bare TiN(100) surface, surface Ti atom (bonded to 5 N, and to O of the adsorbate; 0.1 Å above the adsorbate-free surface's top heavy atom; one of 2 alike) beside the adsorbed product of the step MoO2Cl* → MoO2* + Cl* (earlier: MoO2Cl2 dissociates at its bond to Cl), 0.86 nm⁻² coverage by r2SCAN ΔSCF on r2SCAN+rVV10 geometries (remark: its lab check passed, but had no case like this; the product may have lower forms) -> Ti 2p3/2 BE shift from the substrate signal 0.47 eV, initial-state component of the Ti 2p3/2 binding energy shift with respect to the substrate line 0.53 eV, Ti 2p3/2 final-state shift vs. the substrate line -0.06 eV
TiSi2(001) (Strukturbericht C54, clean surface), surface Ti atom (bonded to H and 8 Si; level with the adsorbate-free surface's top heavy atom) beside adsorbed atomic H, 0.64 nm⁻² coverage by PBEsol ΔSCF on r2SCAN+rVV10 geometries (remark: its lab check passed, but had no case like this; the thin slab distorts; the surface is metastable, as it has a lower form) -> Ti 2p3/2 BE shift from the substrate signal 0.46 eV